Calculated properties

| Formula | Space group | Case | Theory | Remark | Result |
|---|---|---|---|---|---|
| polar orthorhombic (Pca21) HfO2 with Ca on 3.12% of the cation sites, compensating vacancies on 1.56% of the O sites and uncompensated vacancies on 3.12% of the O sites | - | stress-free, one quasi-random Hf31CaO61 cell, uniform polarization reversal through the tetragonal structure | r2SCAN+rVV10 | this method missed its lab check; probably an upper bound; real films switch at far lower fields | theoretical intrinsic coercivity from the steepest slope of the polarization-reversal path, forward 14.2 MV/cm; homogeneous-switching coercive field from the path's steepest slope, backward 11.7 MV/cm |
| Al(CH3)3 + PH3 → Al(CH3)2(PH2) + CH4 protolysis transition state in the gas phase | - | singlet-state reaction | ωB97X-D3(BJ) | - | breaking aluminum–carbon bond distance 2.10 Å; MBO of the breaking Al–C bond 0.67; breaking hydrogen–phosphorus bond distance 1.76 Å; MBO of the breaking H–P bond 0.46; r(Al–P) for the bond being formed 2.49 Å; Mayer bond order of the forming Al-P bond 0.52 |
| gaseous AuCl(PH3) | - | name: chloro(phosphine)gold | binary-encounter-Bethe (BEB) theory on G0W0 levels//ωB97X-D3(BJ) | not checked against measurements | electron-impact TICS at 10 eV 0.0837 Å²; electron-impact TICS at 12 eV 0.997 Å²; electron-impact TICS at 15 eV 3.12 Å²; electron-impact TICS at 20 eV 6.66 Å²; electron-impact TICS at 30 eV 11.3 Å²; electron-impact TICS at 50 eV 14.7 Å² |
| F on O's site in amorphous Ga-Zn oxide (Ga:Zn = 2:1) | - | at an O site originally bonded to Ga at 1.80 Å, Ga at 1.84 Å, Zn at 2.13 Å | HSE06 | a learned potential made the glass; not checked against measurements; one site in one model | Fermi level, counted upwards from the conduction band minimum, at which the ion takes two electrons and parts into a neutral O vacancy and a distant ion (charge +1) -0.11 eV |
| Mo | Im-3m | adsorbed atomic P on the (110) surface, unreconstructed, with the step along [1-11], on the vicinal (5 4 -1) surface with terraces 11.5 Å wide, one P per 8.1 Å of step, with P at the step, bonded to 2 Mo of the step's foot, 1 Mo of the terrace and 1 Mo of the step's edge | PBEsol | converged only to about 0.04 eV | work-function shift Δφ with respect to the clean surface 0.07 eV |
| initially bare TiN(100), then modified (N replaced by 2 O: 2.8 per nm²) | - | recoil ejection of O from the surface, kick along the outward normal to the O atom, which has 1 O-Ti bond to the surface and is outermost, 0.71 nm² cell at 0 K | r2SCAN molecular dynamics | not checked against measurements; from the kinematics of one elastic head-on hit from behind, so not a sputtering threshold | minimum He ion energy needed to transfer the threshold recoil energy 13.0 eV; minimum Ne ion energy needed to transfer the threshold recoil energy 8.44 eV; minimum Ar ion energy needed to transfer the threshold recoil energy 10.2 eV; minimum Kr ion energy needed to transfer the threshold recoil energy 15.5 eV; minimum Xe ion energy needed to transfer the threshold recoil energy 21.5 eV; threshold electron energy for knock-on ejection 57.5 keV |
| oxidation of the Ge–Ge bond in the Ge model cluster Ge(OH)F2-GeH3 by aqueous H2O2 | - | 3 further explicit waters, etchant at 1 mol/L, a second alternative to the lowest path found, multistep oxidation | r2SCAN-D4/SMD//B3LYP-D4 | this method missed its lab check; ωB97M-V's barriers for Ge and SiGe are far above those from measured etch rates | ΔG‡ at 25 °C (maximum rise in G from the reactants or any prior minimum) 62.9 kJ/mol |
| Ta at the fcc Cu Σ17(410)[001] symmetric tilt grain boundary | - | solute concentration at the boundary of 1 atom/0.79 nm² | RPBE | only its sign in r2SCAN was checked against measurements | Rice-Wang embrittlement energy per solute atom, signed negative for embrittlers and positive for cohesion enhancers, solute not redistributed after cleavage 1.56 eV |
| hydroxylated α-Al2O3(0001), with 15.3 bridging OH per nm² | - | band of the O-H stretch of hydrogen-bonded OH bonded to two Al (the 4th highest in wavenumber of 4 such; one mode per cell) at the reacting site after the step O-H* + (O)2HfCl2* → (O)3HfCl* + HCl (earlier: HfCl4 binds at O-H and loses Cl as HCl, then the grafted group loses Cl as HCl to another O-H), 1.4 nm² cell | PBEsol | such values missed their lab check in r2SCAN+rVV10; the product may have lower forms | harmonic vibrational frequency 3443 cm-1 |
| monoclinic HfO2 | - | O-site F paired with Hf-site In (F_O–In_Hf), charge +1, spin 1/2, on the O site with 3 Hf at a mean 2.08 Å, about C1 symmetry, nucleus: F with 2 Hf at 2.13 to 2.15 Å and 1 In at 2.38 Å, part of the defect, 2.8 Å from the atom with the most spin | PBEsol on HSE06 geometries | - | Voronoi atomic spin population ρ 0.001 electrons |
| ligand redistribution MoH(O)2F(g) + SiH4(g) → MoH2(O)2(g) + SiH3F(g) | - | - | ωB97X-D3(BJ) | - | entropy of reaction at 298 K and 1 bar 6.2 J/(mol K); ZPE contribution to the enthalpy of reaction 1.7 kJ/mol |
| aqueous [Al(C3H2O4)3]³⁻ | - | octahedral, singlet, ligand bound by 6 carboxyl O; ligand, in any protonation state: malonate | ωB97M-V/SMD//B3LYP-D4 with no outer waters | - | Wiberg index of the aluminum–carboxyl oxygen bond 0.40 |
| anatase TiO2 with 1 La for Ti and 1 P for Ti in 16 formula units | - | lowest arrangement found, stress-free, space group P1, the ideal anatase cell's axes a ≤ b | PBEsol | the same calculation in PBEsol on the r2SCAN+rVV10 structure missed its lab check | ε_∞,aa 6.42; clamped-ion permittivity along the b axis 5.84; electronic (ion-clamped) permittivity along c 5.56 |
| As monovacancy near the interface of Al2O3-capped, Ga-terminated GaAs(001) | - | 7.6 Å from interface 1 toward the GaAs bulk, top cation-terminated (001) GaAs/Al2O3 boundary, bonds to 4 Ga | TASK | one site in one model; the defect moves or rebonds away from this site; not converged with the cell's size; the same calculation in HSE06 missed its lab check | E_t − E_v (-1/-3), GaAs 0.95 eV |
| non-crystalline In–Ga–Zn oxide with [In]:[Ga]:[Zn] = 1:1:2 | - | O atom (bonded to 1 In and 2 Zn; 2.90 Å from the defect) at an O vacancy (charge 0; the missing O was bonded to 2 Ga and 1 Zn; nearest metals Ga at 1.5 Å, Ga at 1.7 Å, Zn at 2.0 Å, Zn at 3.5 Å and Ga at 3.6 Å) | r2SCAN | not checked against measurements; a learned potential made the glass; with the core hole its sign may differ | initial-state O 1s binding energy relative to the average for oxygen in the defect-free film -0.54 eV; initial-state O 1s core-level binding energy shift relative to the same atom in the defect-free structure 0.11 eV |
| Ir deposition on an Ir(100) substrate by thermal ALD with sequential exposures to Ir(C5H7O2)(CO)2 and HCOOH | - | doses: 10 Pa for 2 s then 100 Pa for 10 s, with 5 s purges, acac: acetylacetonate | a mean-field microkinetic model on r2SCAN+rVV10//rev-vdW-DF2 (worse than guessing on published processes) | this model missed its lab check; the model has no sink for the precursor's carbon, so any that stays limits growth; self-limited growth, with solid C favoured | net growth per cycle (GPC) of Ir at 300 °C 0.55 atoms/nm²; net growth per cycle (GPC) of Ir at 400 °C 0.83 atoms/nm² |
| CaO | Fm-3m | [110] tensile deformation with full transverse and shear relaxation | RPBE | not checked against measurements; in r2SCAN an instability sets in before the peak | engineering strain at the peak of the tensile stress–strain curve 27.5 % |
| non-crystalline In–Ga–Zn oxide with [In]:[Ga]:[Zn] = 3:1:1 | - | O atom (bonded to 3 In and 2 Zn; to 3 In and 1 Zn without the defect; 3.70 Å from the defect) at an O vacancy holding one H (charge -1; as H on metal; the missing O was bonded to 2 In and 1 Ga; nearest metals In at 2.0 Å, Ga at 2.2 Å, In at 2.3 Å, In at 3.4 Å and Ga at 3.6 Å) | LAK on r2SCAN geometries | such values missed their lab check; a learned potential made the glass; metals trap two of the electrons, and in HSE06 such forms are almost never as stable as charge +1 | nuclear quadrupole coupling constant C_Q of ¹⁷O -2.24 MHz |
| Ge(100)-(2×1):H with H–Ge–Ge–H dimers | - | O atom (bonded to 2 Ge of the surface) of reacted RuO4 (split into GeHO3Ru (with GeH from the slab, on Ge) and O (on Ge)), coverage 0.78 × 10¹⁴ cm⁻² | r2SCAN ΔSCF on r2SCAN+rVV10 geometries | its lab check passed, but had no case like this; other products may be lower | O 1s BE (vs. E_vac of the adsorbate-free surface, one-point calibration to experiment) 534.36 eV |
| monoclinic ZrO2 | - | Zr-site Ta paired with an O vacancy defect (Ta_Zr–Vac_O), charge 0, spin 1/2, on the O site with 4 Zr at a mean 2.21 Å, about C1 symmetry, nucleus: Ta with 6 O at 2.03 to 2.22 Å, part of the defect and with the most spin | DD-PBE0 on HSE06 geometries | transition-metal guests' couplings missed their lab check; much of the isotropic part may be the PAW potential's error; the PAW potential made test molecules' isotropic parts too large; the orbital term is left out, and may be large; the isotropic part lacks core polarization | isotropic hyperfine interaction parameter for tantalum-181 -310 MHz |
| reaction Al(N(CH3)2)(acac)* → Al(acac)* + N(CH3)2* on Al/Cu-terminated θ-CuAl2(101) | - | acac: acetylacetonate | harmonic transition-state theory on RPBE//rev-vdW-DF2 | - | log10 k_fwd (s⁻¹) at 200 °C 8.2; log10 k_fwd (s⁻¹) at 300 °C 9.2; log10 k_fwd (s⁻¹) at 400 °C 9.9; lg(k_rev/s⁻¹) at 300 °C, site-normalised, unit coverages 13.1 |
| protonolysis reaction BI2CH3(g) + HI(g) → BI3(g) + CH4(g) | - | - | ωB97X-D3(BJ) | - | distance between the B and C atoms of the reacting bond in the first reactant 1.55 Å; MBO of the reacting B–C bond in reactant 1 1.23; Hirshfeld partial charge on the B atom of the first reactant 0.09 e; r(H-I) for the reacting bond of reactant 2 1.61 Å; Mayer bond order (MBO) of the reactive H–I bond in the second reactant 0.99 |
| NaCl | Fm-3m | [110] tensile deformation with full transverse and shear relaxation | r2SCAN | - | energy relative to the unstrained structure at 15% tensile strain 48.6 meV per atom; energy relative to the unstrained structure at 17.5% tensile strain 63.4 meV per atom; energy relative to the unstrained structure at 18.1% tensile strain 67.2 meV per atom; energy relative to the unstrained structure at 18.8% tensile strain 71.2 meV per atom; energy relative to the unstrained structure at 20% tensile strain 79.3 meV per atom |
| heavily doped ZnSe (F-43m) with 1.56% substitution of Zn by Al ([Al] = 3.4×10²⁰ cm⁻³) | - | periodically repeated neutral impurity with -43m point symmetry, at the pure host's r2SCAN lattice constants | r2SCAN | not checked against measurements | mean bond distance between the aluminum atom and its first neighbours 2.417 Å; Al off-center displacement 0.00 Å; average first-shell distance around the replaced atom in the undoped lattice 2.454 Å |